With HSE06, we obtain for the (100) face of indium aluminum antimonide InAl₂Sb₃ (space group #5) (6.7 Å film) a mean NN distance of 2.689 Å, a film thickness t from the outermost nuclear positions of 4.883 Å and a minimum interatomic distance of 2.637 Å.

With PBEsol, we obtain for a (110) surface slab of CV₂ (about 7 Å thick, with Cr for the outermost V) a mean NN distance of 1.920 Å, a geometric thickness (center to center of the outermost atoms) of 5.704 Å and a minimum distance d_min from a substitution site to any atom in the rest of the slab of 1.853 Å.

With r²SCAN, we obtain for the (100) surface of TiNb7 (space group I4/mmm) (6.9 Å film) a mean NN distance of 2.767 Å, a film thickness t from the outermost nuclear positions of 4.581 Å and a minimum interatomic distance of 2.747 Å.

Calculations on the (110) face of Zr-Pd-In compound ZrPdIn₂ (space group #123) (4.5 Å film) with r²SCAN yield a mean NN distance of 2.836 Å, a film thickness t from the outermost nuclear positions of 2.369 Å and a minimum interatomic distance of 2.776 Å.

With r²SCAN, we obtain for the (010) surface of Ca2Bi3 (space group C2/m) (9.0 Å film) a mean NN distance of 3.188 Å, a film thickness t from the outermost nuclear positions of 7.482 Å and a minimum interatomic distance of 3.155 Å.

Calculations on a (001)-oriented Zr₂BN surface (space group #63) (12.7 Å film) with r²SCAN yield a mean NN distance of 2.096 Å, a film thickness t from the outermost nuclear positions of 11.37 Å and a minimum interatomic distance of 1.747 Å.

With PBEsol, we obtain for the (001) face of Mo-Co-Pt compound MoCo₅Pt₆ (space group #71) (5.7 Å film) a mean NN distance of 2.579 Å, a film thickness t from the outermost nuclear positions of 3.722 Å and a minimum interatomic distance of 2.558 Å.

With r²SCAN, we obtain for the (001) face of Ti-Nb compound Ti₄Nb₃ (space group #139) (11.1 Å film) a mean NN distance of 2.768 Å, a film thickness t from the outermost nuclear positions of 9.235 Å and a minimum interatomic distance of 2.716 Å.

With HSE06+D3, we obtain for an atomically thin sheet of SnPtSSe₃ (space group #8) (2 layers) a mean NN distance of 2.477 Å, a geometric thickness (center to center of the outermost atoms) of 8.776 Å and an average layer-to-layer distance of 5.907 Å.

With r²SCAN, we obtain for the (110) face of Nb-Mo-Ru compound Nb₅Mo₄Ru (space group #123) (6.8 Å film) a mean NN distance of 2.698 Å, a film thickness t from the outermost nuclear positions of 4.532 Å and a minimum interatomic distance of 2.565 Å.

Calculations on the (010) surface of InGa2PSb2 (space group Cm) (8.5 Å film) with HSE06 yield a mean NN distance of 2.485 Å, a film thickness t from the outermost nuclear positions of 7.215 Å and a minimum interatomic distance of 2.319 Å.

With r²SCAN, we obtain for the (100) face of Fe-Rh-Co compound FeRhCo₂ (space group #119) (3.6 Å film) a mean NN distance of 2.495 Å, a film thickness t from the outermost nuclear positions of 1.943 Å and a minimum interatomic distance of 2.489 Å.

Calculations on an atomically thin sheet of lead tin selenide PbSnSe₂ (space group #160) (3 layers) with r2SCAN+rVV10 yield a mean NN distance of 2.813 Å, a geometric thickness (center to center of the outermost atoms) of 21.57 Å and an average layer-to-layer distance of 8.106 Å.

Calculations on the (100) surface of PtPd3Ni4 (space group I4/mmm) (7.5 Å film) with r²SCAN yield a mean NN distance of 2.550 Å, a film thickness t from the outermost nuclear positions of 5.974 Å and a minimum interatomic distance of 2.493 Å.

With r²SCAN, we obtain for the (110) surface of ZrPt5Zn4 (space group P4/mmm) (6.1 Å film) a mean NN distance of 2.648 Å, a film thickness t from the outermost nuclear positions of 4.959 Å and a minimum interatomic distance of 2.569 Å.

With r²SCAN, we obtain for the (010) face of scandium cobalt titanium silicide ScCoTiSi₂ (space group #12) (3.9 Å film) a mean NN distance of 2.357 Å, a film thickness t from the outermost nuclear positions of 2.659 Å and a minimum interatomic distance of 2.234 Å.